First-principles data

When ZrSnS2Te2 (#164) is calculated with rev-vdW-DF2, the average DOS within approximately ±0.2 eV of the Fermi level is 0.235 states/eV per atom.
We ran MS0 on NiPd3 (Cmmm) (remark: doubtful: the cell isn't fully relaxed) and found that its average DOS within approximately ±0.2 eV of the Fermi level is 1.067 states/eV per atom, its Fermi velocity averaged over the Fermi surface is 3.180 10⁵ m/s, its spin polarization P close to the Fermi level is -63.14 % and its max. atomic spin moment ms is 1.171 Bohr magnetons.
When PtNi3 (#139) is calculated with LDA, the average DOS within approximately ±0.2 eV of the Fermi level is 1.689 states/eV per atom, the spin polarization P close to the Fermi level is -61.14 % and the max. atomic spin moment ms is 0.690 Bohr magnetons.
When NpRh2Si2 (#139) is calculated with OFR2, the average DOS within approximately ±0.2 eV of the Fermi level is 1.043 states/eV per atom, the spin polarization P close to the Fermi level is 55.30 % and the max. atomic spin moment ms is 3.640 Bohr magnetons.